Within r2SCAN on HSE06 geometries, the N-Sr pair (N$_\text{O}$–Sr$_\text{Hf}$) in ordered Hf$_{0.5}$Zr$_{0.5}$O$_2$ (space group Pc) (polar orthorhombic phase, Hf and Zr in alternate (001) planes, charge 0, spin 1/2, on the O site with 2 Hf and 1 Zr at a mean 2.11 Å, about C1 symmetry, nucleus: O with 2 Hf at 1.99 to 2.18 Å and 1 Zr at 2.12 Å, 2.72 Å from the atom with the most spin) (remark: in a test radical the isotropic part was over 25% off the all-electron value) is found to have a ¹⁷O isotropic hyperfine coupling constant of -7.85 MHz and a ¹⁷O dipolar hyperfine coupling T (A∥ = a$_{iso}$ + 2T) of -3.72 MHz.